## Sr2Pd6CuGe (C2/m)
r2SCAN results
Cu quadrupolar coupling constant C_Q (absolute value): 22.3 MHz
highest zero-field quadrupole resonance frequency of the Cu nuclei: 11.3 MHz
principal EFG component V_zz at the Ge site: -12.2 ×10²¹ V/m²
asymmetry parameter of the electric field gradient at Ge: 0.03
Ge quadrupolar coupling constant C_Q (absolute value): 57.9 MHz
highest zero-field quadrupole resonance frequency of the Ge nuclei: 9.65 MHz

## Rb2NaTl3Br6 (C2/m)
r2SCAN+rVV10 results
Na quadrupolar coupling constant C_Q (absolute value): 0.878 MHz
highest zero-field quadrupole resonance frequency of the Na nuclei: 0.450 MHz

## Pd8GaAl2 (Immm)
r2SCAN results
Al quadrupolar coupling constant C_Q (absolute value): 1.28 MHz
highest zero-field quadrupole resonance frequency of the Al nuclei: 0.383 MHz

## CrTa2O6 (C2/m)
r2SCAN+U results
Ta quadrupolar coupling constant C_Q (absolute value): 1292 MHz
highest zero-field quadrupole resonance frequency of the Ta nuclei: 253 MHz

## ZnGaPS (R3m)
r2SCAN results
S quadrupolar coupling constant C_Q (absolute value): 4.84 MHz
highest zero-field quadrupole resonance frequency of the S nuclei: 2.42 MHz

## CuSO3 (C2/m)
r2SCAN+rVV10 results
S quadrupolar coupling constant C_Q (absolute value): 35.7 MHz
highest zero-field quadrupole resonance frequency of the S nuclei: 17.9 MHz

## LiAc3B2O8 (P-3m1)
r2SCAN results
B quadrupolar coupling constant C_Q (absolute value): 0.484 MHz
highest zero-field quadrupole resonance frequency of the B nuclei: 0.242 MHz

## Zr3NiPdAuZn3 (P-6)
r2SCAN results
Ni quadrupolar coupling constant C_Q (absolute value): 22.7 MHz
highest zero-field quadrupole resonance frequency of the Ni nuclei: 11.3 MHz
principal EFG component V_zz at the Pd site: 15.1 ×10²¹ V/m²
asymmetry parameter of the electric field gradient at Pd: 0.00
Pd quadrupolar coupling constant C_Q (absolute value): 241 MHz
highest zero-field quadrupole resonance frequency of the Pd nuclei: 72.3 MHz

## AgMn2InS4 (I-42m)
r2SCAN results
S quadrupolar coupling constant C_Q (absolute value): 10.2 MHz
highest zero-field quadrupole resonance frequency of the S nuclei: 5.12 MHz

## ZrAuZn4 (P6/mmm)
r2SCAN results
Zn quadrupolar coupling constant C_Q (absolute value): 15.3 MHz
highest zero-field quadrupole resonance frequency of the Zn nuclei: 4.59 MHz

## MnV2Te6 (C2/m)
r2SCAN+rVV10 results
V quadrupolar coupling constant C_Q (absolute value): 3.69 MHz
highest zero-field quadrupole resonance frequency of the V nuclei: 0.758 MHz

## NaMnTiS4 (P2/m)
r2SCAN results
Mn quadrupolar coupling constant C_Q (absolute value): 13.4 MHz
highest zero-field quadrupole resonance frequency of the Mn nuclei: 3.97 MHz
principal EFG component V_zz at the Ti site: -3.67 ×10²¹ V/m²
asymmetry parameter of the electric field gradient at Ti: 0.31
Ti quadrupolar coupling constant C_Q (absolute value): 21.9 MHz
highest zero-field quadrupole resonance frequency of the Ti nuclei: 4.66 MHz